r²SCAN run on LaAg4Sc3S8 in P3m1, trigonal, (11-20) face finished: specific surface energy = 0.56 J m-2
r²SCAN run on PdAu6In in I4/mmm, tetragonal, (001) face finished: specific surface energy = 1.01 J m-2
r²SCAN run on TaHg2Ga in P4/mmm, tetragonal, (111) face finished: specific surface energy = 0.57 J m-2
r²SCAN+rVV10 run on Mg2HgSe2 in P3c1, trigonal, (10-10) face finished: specific surface energy = 0.35 J m-2
r²SCAN run on AgAuSe in C2/m, monoclinic, (310) face finished: specific surface energy = 0.37 J m-2
r²SCAN run on Cu3Ga5Sb2S6 in I-43m, cubic, (110) face finished: specific surface energy = 0.45 J m-2
r²SCAN run on Ca5Sc2O8 in C2/m, monoclinic, (221) face finished: specific surface energy = 0.78 J m-2
r²SCAN run on ordered Zr2W1.5Mo1.5Re in P-6m2, hexagonal, (10-10) face finished: specific surface energy = 2.80 J m-2
r²SCAN run on BeSnO3 in R-3c, rhombohedral, (01-12) face finished: specific surface energy = 1.49 J m-2
r²SCAN run on YReB4 in Pbam, (010) surface finished: specific surface energy = 2.62 J m-2
GGA-PBEsol run on La2AlIrO6 in P21/c, (112) surface finished: specific surface energy = 1.48 J m-2
r²SCAN run on Hf2Ni in I4/mcm, tetragonal, (321) face, non-spin-polarized finished: specific surface energy = 2.16 J m-2
r²SCAN+rVV10 run on tantalum oxytriiodide in P63/mcm, hexagonal, (10-10) face finished: specific surface energy = 0.10 J m-2
r²SCAN run on Sc5Ge3 in P63/mcm, hexagonal, (10-10) face finished: specific surface energy = 1.59 J m-2
r²SCAN run on MnSi2 in C2/m, (20-1) surface, no spin finished: specific surface energy = 2.06 J m-2
r²SCAN run on geikielite (magnesium titanate), (10-14) face finished: specific surface energy = 1.16 J m-2
r²SCAN run on CdScHf2N2 in P63/mmc, hexagonal, (10-11) face finished: specific surface energy = 1.74 J m-2
r²SCAN+rVV10 run on Rb3BiO in Cm, (33-1) surface (remark: may be polar) finished: specific surface energy = 0.33 J m-2
r²SCAN run on Ru3Be in P63/mmc, hexagonal, (20-21) face finished: specific surface energy = 2.46 J m-2
r²SCAN run on Al3C in R-3m, rhombohedral, (0001) face finished: specific surface energy = 1.65 J m-2
r²SCAN run on Zn15Hf16GeO48 in R3, (10-14) surface finished: specific surface energy = 1.41 J m-2
r²SCAN run on Ca4HfO6 in R-3c, rhombohedral, (21-31) face finished: specific surface energy = 1.04 J m-2
r²SCAN run on Ga7RhO12 in P-1, triclinic, (110) face finished: specific surface energy = 0.79 J m-2
r²SCAN run on Lu2HfCO2 in P63/mmc, hexagonal, (10-10) face finished: specific surface energy = 1.49 J m-2
r²SCAN run on Tm3Pt2Ga9 in Immm, orthorhombic, (011) face (remark: perhaps lowered by a distortion) finished: specific surface energy = 1.12 J m-2
r²SCAN+rVV10 run on La2Os3B5 in C2, (110) surface finished: specific surface energy = 1.20 J m-2
r²SCAN+D4 run on LaBiO2I2 in P4mm, tetragonal, (100) face (remark: perhaps lowered by a distortion) finished: specific surface energy = 0.62 J m-2
r²SCAN+rVV10 run on LaYSe3 in Cmcm, orthorhombic, (001) face finished: specific surface energy = 0.79 J m-2
r²SCAN+rVV10 run on MgSi4C4O in P3m1, trigonal, (11-20) face finished: specific surface energy = 3.17 J m-2
r²SCAN run on Ca3SbN in P63/mmc, hexagonal, (21-30) face (remark: may be polar) finished: specific surface energy = 1.00 J m-2
r²SCAN+rVV10 run on Cs7Zn12InSe16 in P1, triclinic, (10-1) face finished: specific surface energy = 0.42 J m-2
r²SCAN run on Ca8AuTa15O48 in P1, triclinic, (010) face finished: specific surface energy = 1.26 J m-2